Calculated properties

Task: estimate the r2SCAN meta-GGA result for CsLiThO3 in Cmcm, orthorhombic.
Answer: per-atom electron population of the occupied O(2p) states 4.9 and VBM-referenced center of mass of the occupied O 2p partial DOS -1.41 eV

Task: estimate the r2SCAN meta-GGA result for SrNiRuP2 in I-4m2.
Answer: per-atom electron population of the occupied Ni(3d) states 8.9, normalized first moment of the occupied Ni 3d projected density of states about EF -2.76 eV, per-atom electron population of the occupied Ru(4d) states 7.5, normalized first moment of the occupied Ru 4d projected density of states about EF -3.51 eV, per-atom electron population of the occupied P(3p) states 3.9 and normalized first moment of the occupied P 3p projected density of states about EF -4.48 eV

Task: estimate the r2SCAN+rVV10 result for CsNiPu2Se4 in Cmcm, orthorhombic.
Answer: per-atom electron population of the occupied Cs(5p) states 6.0, normalized first moment of the occupied Cs 5p projected density of states about EF -8.89 eV, per-atom electron population of the occupied Ni(3d) states 8.7, normalized first moment of the occupied Ni 3d projected density of states about EF -1.87 eV, per-atom electron population of the occupied Pu(6d) states 2.1 and per-atom electron population of the occupied Pu(5f) states 5.4

Q: What does r2SCAN meta-GGA give for K2NaRhH6 in P-3m1, trigonal?
A: The per-atom electron population of the occupied K(3p) states is 6.0, the VBM-referenced center of mass of the occupied K 3p partial DOS is -12.70 eV, the per-atom electron population of the occupied Rh(4d) states is 8.4, the VBM-referenced center of mass of the occupied Rh 4d partial DOS is -0.87 eV, the per-atom electron population of the occupied H(1s) states is 1.3 and the VBM-referenced center of mass of the occupied H 1s partial DOS is -1.75 eV.

Task: estimate the r2SCAN meta-GGA result for Ti3PSe3 in I4132, cubic.
Answer: per-atom electron population of the occupied Ti(3d) states 2.9, normalized first moment of the occupied Ti 3d projected density of states about EF -2.89 eV, per-atom electron population of the occupied P(3p) states 3.9, normalized first moment of the occupied P 3p projected density of states about EF -4.46 eV, per-atom electron population of the occupied Se(4p) states 4.6 and normalized first moment of the occupied Se 4p projected density of states about EF -3.59 eV

Q: What does r2SCAN meta-GGA give for La3InSn4 in Fmm2, orthorhombic?
A: The per-atom electron population of the occupied La(5d) states is 2.2, the normalized first moment of the occupied La 5d projected density of states about EF is -2.26 eV, the per-atom electron population of the occupied La(4f) states is 0.2, the normalized first moment of the occupied La 4f projected density of states about EF is -1.26 eV, the per-atom electron population of the occupied In(5s) states is 1.2 and the normalized first moment of the occupied In 5s projected density of states about EF is -5.49 eV.

Task: estimate the r2SCAN+rVV10 result for C16H13ClO3 in P-1, triclinic.
Answer: per-atom electron population of the occupied C(2p) states 2.7, VBM-referenced center of mass of the occupied C 2p partial DOS -5.41 eV, per-atom electron population of the occupied H(1s) states 0.7, VBM-referenced center of mass of the occupied H 1s partial DOS -5.99 eV, per-atom electron population of the occupied O(2p) states 4.4 and VBM-referenced center of mass of the occupied O 2p partial DOS -4.42 eV

Q: What does r2SCAN+rVV10 give for LiCuIn2Te4 in I-4, tetragonal?
A: The per-atom electron population of the occupied Cu(3d) states is 9.8, the VBM-referenced center of mass of the occupied Cu 3d partial DOS is -1.80 eV, the per-atom electron population of the occupied In(5s) states is 1.1, the VBM-referenced center of mass of the occupied In 5s partial DOS is -6.15 eV, the per-atom electron population of the occupied In(5p) states is 1.7 and the per-atom electron population of the occupied Te(5s) states is 1.7.